Computed values

[r2SCAN+rVV10 on rev-vdW-DF2 geometries] bare monoclinic HfO2(001), ordered monolayer of the sulfonic acid C4H10O3S (R-SO3H → RSO3* + H*, R = butyl, H* on a surface anion), 2.53 molecules per nm², 2 per cell (remark: this kind of calculation missed its lab check; such changes were mostly too negative; includes a rearrangement of the surface): work function shift ΔΦ on coating (vacuum-level step, excluding band bending) = -1.42 eV